| Compound | Case | Functional | Remark | Result |
|---|---|---|---|---|
| reaction Mo((CH3)3CN)2(N(CH3)2)(NH2)* → Mo((CH3)3CN)2(HN(CH3)2)(NH)* on Mo/N-terminated β-Mo2N(001) | - | r²SCAN+rVV10//rev-vdW-DF2 | the same calculation in rev-vdW-DF2 missed its lab check | E_a from the adsorbed reactant 2.13 eV |
| zincblende SiGe | Va(Ge)-F(i) complex, an ordered alloy, charge -1, spin 1, about Cs symmetry, nucleus: Si with 4 Ge at 2.40 to 2.41 Å, 2.41 Å from the atom with the most spin, mean of 2 alike | PBEsol on HSE06 geometries | - | site spin magnetisation (Voronoi-cell integration) 0.051 electrons |